DFT results

[r2SCAN, for the best-conducting or the mean polarisation] Ca-Mg-Ni-Pt compound Ca8Mg2NiPt in P422 (remark: above a zero of ε1 at 4.62 eV that is too damped to count): ħω_p of the lowest plasmon (most conductive polarisation or polarisation average) = 9.56 eV
[hybrid DFT (HSE06)] LiAgIn2Te4 (lithium silver indium telluride) in I-42m: calculated VBM–CBM gap = 1.22 eV
[r2SCAN+U] FeSiO3 in C2/c: net magnetic moment μ = 0.00 Bohr magnetons per atom
[DFT (PBEsol)] Ti3Se4 (titanium selenide) in P63/m, (11-20)-oriented surface: surface energy σ = 0.80 J m⁻²
[DFT (r2SCAN)] Ti3O2NF3 in Cmmm: volumetric mass density = 4.25 g cm⁻³, ΔE vs. competing phases = 43 meV/atom, E_coh per atom = 6.14 eV atom⁻¹, DOS(EF) = 0.27 per eV per atom
[DFT (r2SCAN)] Hf2Mo3Si (hafnium molybdenum silicide) in P63/mmc: elastic shear modulus = 71 GPa, Young modulus = 189 GPa
[r2SCAN+rVV10] titanite-type CaGe2O5 in C2/c: volumetric mass density = 4.88 g cm⁻³, ΔE vs. competing phases = 8 meV/atom, E_coh per atom = 5.42 eV atom⁻¹; vs expt.: CaGe2O5 (phase not stated): density 4.86 g/cm³
[linear response in r2SCAN] Ti3NbN4 (titanium niobium nitride) in P63/mmc, spin-orbit: if heavy: λep = 0.88
[r2SCAN+U] BaMoO4 in P21/c, temperature: 300: r²SCAN+U Boltzmann transport lattice thermal conductivity κ_lat along [001] at 300 K = 0.83 W/m·K
[DFT (r2SCAN)] GaSi2P in I-42d: formation energy = -0.07 eV atom⁻¹
[r2SCAN+U] Ni7GeO12 in P1: formation energy = -1.13 eV atom⁻¹
[r2SCAN+rVV10] GeIr2Te3 in P21, temperature: 300 (remark: without scattering by electrons): largest principal value of the r2SCAN BTE lattice thermal conductivity tensor at 300 K = 16.05 W/m·K, directionally averaged lattice thermal conductivity κl at 300 K for a monoisotopic composition (Peierls–Boltzmann equation, r2SCAN) = 15.84 W/m·K, r2SCAN phonon thermal conductivity in the a direction at 300 K from Boltzmann transport theory = 15.23 W/m·K, κ_lat,b (300 K, BTE, r2SCAN) = 15.65 W/m·K, κL,c(300 K) from DFT (r2SCAN) + phonon BTE = 14.83 W/m·K
[DFT (r2SCAN)] NaMgAlAs2 in P2/m: net magnetic moment μ = 0.00 Bohr magnetons per atom
[an optimally tuned hybrid (PBE-based, with a spin-orbit correction)] MgZnSi2P4 in P2221: calculated energy difference ΔEg between the smallest direct and fundamental band gaps using the optimally tuned (OT) hybrid = 0.00 eV
[r2SCAN+rVV10] La2ThO4Te in P4/mmm, (001) surface (remark: may be polar): surface energy σ = 1.88 J m⁻²
[AMSET without the carriers' screening of phonons (r2SCAN's bands fitted to HSE06's, with spin-orbit coupling)] Be2Sn2AsP3 in C2: Fröhlich scattering fraction for holes in the impurity-free crystal at 300 K = 95 %, AMSET peak σS² along the most favorable axis divided by σS² along the least favorable axis at equal p-type doping and 300 K = 1.8, peak thermoelectric power factor (PF) for holes along the most favorable axis calculated with AMSET at 300 K = 17.3 μW/(cm K²), σ (p = 10¹⁹ cm⁻³, 300 K, AMSET) = 222 S/cm, μp from AMSET at 300 K and 10¹⁹ holes/cm³ = 139 cm²/(V s)
[HSE06+D3] GaTeI in Pmn21: calculated direct gap Eg^dir = 2.63 eV, volumetric mass density = 5.42 g cm⁻³, ΔE vs. competing phases = -36 meV/atom; vs expt.: GaTeI (phase not stated): density 4.75 g/cm³
[Boltzmann equation in r2SCAN] Mg4B6O13 in I-43m, temperature: 300: r2SCAN Boltzmann-equation mean phonon linewidth relative to frequency at 300 K = 0.71 %
[hybrid DFT (HSE06)] TiSn7O16 (titanium tin oxide) in Cmmm: calculated VBM–CBM gap = 3.24 eV
[DFT (r2SCAN)] B1 ScS: ω_log (r2SCAN) = 16.0 meV, defect-free London length λL with the r2SCAN functional = 40 nm, coherence length ξ of the defect-free superconductor calculated with the r2SCAN functional = 62 nm, r2SCAN superconducting gap anisotropy on the Fermi surface = 54 %, λ⟨ω²⟩ (r2SCAN) = 327 meV², defect-free depairing current density jdp = 99 MA/cm²
[r2SCAN+rVV10] MnPo in F-43m: volume = 33.9 Å³/atom
[DFT (r2SCAN)] Ruddlesden-Popper Ba2ZrO4 in I4/mmm: high-frequency dielectric constant ε∞ (r2SCAN) = 4.15
[strained cells' levels (r2SCAN, without spin-orbit coupling)] Bi2TeS2 in R3m: deformation potential constant for holes = 3.4 eV
[hybrid DFT (HSE06)] NaCaSnBrCl4 in P21/c: calculated direct gap Eg^dir = 4.33 eV, calculated fundamental gap including spin–orbit effects = 4.09 eV
[r2SCAN+rVV10] InBi3Sb6 (indium bismuth antimonide) in R-3m: bulk modulus B = 58 GPa
[Boltzmann equation in PET-MAD, on a structure that the potential relaxed and DFT didn't] Zn3As2 (zinc arsenide) in Ia-3, temperature: 300: average phonon linewidth as a percentage of frequency at 300 K from a BTE calculation with a machine learning potential (MLP) = 30.33 %
[r2SCAN+U] FeAlF5 in Immm: formation energy = -3.29 eV atom⁻¹
[DFT (r2SCAN)] SrCaHgGe (strontium calcium mercury germanide) in P4/nmm, (100)-oriented surface: surface energy σ = 0.68 J m⁻²
[r2SCANh] LiN3 (lithium nitride) in C2/m: net magnetic moment μ = 0.00 Bohr magnetons per atom
[DFT (r2SCAN)] lithium niobite (LiNbO2): calculated Kane energy EP of the lowest direct interband transition = 3.03 eV
[G₀W₀@r2SCAN] Be4HfN4 (beryllium hafnium nitride) in I4/m: G0W0 onset of fast impact ionisation for electrons = 4.1 eV, calculated G0W0 band gap used for the impact ionization rates = 1.13 eV, G0W0 onset energy for rapid impact ionization by hot holes = 3.2 eV, G0W0 quasiparticle lifetime of electrons 15 eV above the conduction band minimum = 1.59 fs
[DFT (r2SCAN)] Li5CaLaTe2 (lithium calcium lanthanum telluride) in P4/nmm, (001)-oriented surface: electron work function = 3.29 eV